## Ca$_{2}$RbCl$_{5}$ (space group Immm), shear strain of +1.2% between the [010] and [100] directions
LDA results
theoretical direct gap E$_{g}$,dir: 4.591 eV

## Ba$_{2}$SiAl (space group R3m)
r2SCAN results
in-plane ρ$_{0}$ × λ (⊥ c): 16.59 10⁻¹⁶ Ω m²
ρλ product along [001]: 42.88 10⁻¹⁶ Ω m²

## LiNbO3-type ZnGeO$_{3}$ (space group R3c)
PET-OMAD-S+D3(BJ) (machine-learned potential) results
cell volume per atom: 9 Å³/atom

## InAgLaSr (space group F-43m)
PBEsol results
compression modulus: 44 GPa

## ZrKCs$_{2}$OCl$_{5}$ (space group I4mm)
G0W0+BSE results
lowest direct exciton binding energy: 2.359 eV
E$_{X}$ (lowest bright state): 6.020 eV
refractive index n at 589 nm with electron-hole interaction: 1.624

## MgPb$_{4}$S$_{3}$Se$_{2}$ (space group I4mm)
PBEsol results
theoretical E$_{g}$: 0.5 eV

## Al$_{5}$TiY$_{4}$ (space group P4/mmm)
r²SCAN+rVV10 results
cell volume per atom: 22 Å³/atom

## ordered Sc$_{0.5}$Ga$_{0.5}$N (space group Pmm2)
LDA results
remark: doubtful: it includes the strain energy of another functional's geometry
heat of formation: -1.3 eV atom⁻¹